Calculated properties

LaAu2AgAl2 [#164]
functional: PBEsol
V/N: 20.0 A^3/atom

Cr8Co [#12]
functional: MEAM (force field)
V/N: 11.7 A^3/atom

AgTeF6 [#225]
functional: PET-MAD-S 1.6 (machine-learned potential)
V/N: 20.1 A^3/atom

Rh10SiGe5 [#6]
functional: HSE06
V/N: 13.8 A^3/atom

TlCu3Se2 [#12]
functional: PBEsol
V/N: 18.8 A^3/atom

TaWCN [#187]
functional: PET-OMAD-S (machine-learned potential)
V/N: 10.6 A^3/atom

AuCu4MgZn3 [#42]
functional: SevenNet-l3i5 (machine-learned potential)
V/N: 14.1 A^3/atom

Y2Mg3Si2 [#2]
functional: r²SCAN
V/N: 22.1 A^3/atom

palmierite-type K2PbMo2O8
functional: GAM
V/N: 17.6 A^3/atom

V2MoCr [#225]
functional: r2SCAN+rVV10
V/N: 13.2 A^3/atom

Ir2Pd2CoNi3Si4 [Fmm2]
functional: SevenNet-l3i5 (machine-learned potential)
V/N: 12.7 A^3/atom

Cd3Hg2S4Te [Imm2]
functional: PBEsol
V/N: 26.6 A^3/atom

Zn6Cd2SeTe7 [#25]
functional: r²SCAN
V/N: 29.4 A^3/atom

LaPdCuSn2 [#129]
functional: r2SCAN+rVV10
V/N: 21.8 A^3/atom

BaSrTlInI6 [R3]
functional: LDA
V/N: 44.6 A^3/atom

La3CoAl3Si2 [#189]
functional: r²SCAN
V/N: 21.7 A^3/atom